First-principles data

## breakup of surface-bound SiI2 into surface-bound SiI and I fragments on (021)-oriented, Si-terminated C49 TiSi2 (crystal axes chosen so that a < c < b)
harmonic transition-state theory on rev-vdW-DF2 results
remark: this method missed its lab check on barriers; an adsorbate has partly split; the saddle has no imaginary mode on a rigid slab
log10 of the forward rate constant in s⁻¹ (200 °C): 12.2
log10 of the forward rate constant in s⁻¹ (300 °C): 12.2
log10 of the forward rate constant in s⁻¹ (400 °C): 12.2

## one Ti atom on free-standing monolayer h-BN with a four-atom hole (one N and its three neighbours) whose 6 rim atoms each carry one H
rev-vdW-DF2 on r2SCAN+rVV10 geometries results
remark: not checked against measurements
barrier to pass through the sheet from where it lands: 0.95 eV

## O vacancy in the near-interface region of crystalline monoclinic HfO2(001) on amorphous SiO2, d = 4.8 Å from interface 1 into a-SiO2, local coordination 2 × Si
DFT (r2SCAN) results
remark: one site in one model; shallow levels aren't counted
stable charge with the Fermi level at the VBM of monoclinic HfO2: 2 e
stable charge with the Fermi level at the CBM of monoclinic HfO2: 0.00 e

## isolated neutral He–Sn atom pair, energies in the center-of-mass system, collision at zero impact parameter, lowest state found
scalar-relativistic MP2 results
remark: not checked against measurements
distance of closest approach (at 1 eV): 1.793 Å
distance of closest approach (at 3 eV): 1.491 Å
distance of closest approach (at 10 eV): 1.190 Å
distance of closest approach (at 30 eV): 0.938 Å
distance of closest approach (at 100 eV): 0.670 Å
distance of closest approach (at 300 eV): 0.4559 Å